DFT results

a shorted capacitor of polar (Pca21) Hf0.5Zr0.5O2 (111) between Pt(111) electrodes, 6 cation planes thick, ordered alloy, fcc Pt strained to fit the film, abrupt single-domain model, polarization counted from cubic fluorite, with Si in place of all the outermost cations at its top interface, polarized away from the top interface, at the interface that the polarization points toward
functional: r²SCAN+rVV10
remark: not checked against measurements; an electrode reconstructed; the film became distorted at an interface
areal density of O(film)–Pt(electrode) contacts: 6.6 per nm²
shortest contact distance between film O and electrode Pt atoms: 2.06 angstrom
average O–Pt contact length (O in the film, Pt in the electrode): 2.13 angstrom
areal density of Zr(film)–Pt(electrode) contacts: 13.3 per nm²
shortest contact distance between film Zr and electrode Pt atoms: 2.89 angstrom
average Zr–Pt contact length (Zr in the film, Pt in the electrode): 3.29 angstrom